DFT results

1. a-InGaZnO4 (low density, 5.53 g/cc), Ga atom (bonded to 4 O; 2.51 Å from the defect) at an O vacancy holding two H (charge +2; as one H on metal and a hydroxyl; the missing O was bonded to 2 In and 1 Zn; nearest metals In at 2.1 Å, In at 2.1 Å, Zn at 2.6 Å, Zn at 3.6 Å and Zn at 3.6 Å): LAK on r²SCAN geometries (remark: such values missed their lab check; a learned potential made the glass) C_Q (e²qQ/h) of ⁷¹Ga -18.1 MHz